First-principles data

With r²SCAN, we obtain for rhombohedral O₈P₂RuTl (R3̄) a volume of 14.2 Å³/atom. Calculations on monoclinic Br₄CoKRb (P2₁/m) with r²SCAN+U+rVV10 yield an electron density of states mass of 13 m_e, an effective density of conduction states at 300 K of 1.1e+21 per cm³, a distance to the next conduction band of its spin of 0.00 eV, a hole mass of 6.6 m_e, a hole density of states mass of 5.9 m_e and an effective density of valence states at 300 K of 3.6e+20 per cm³.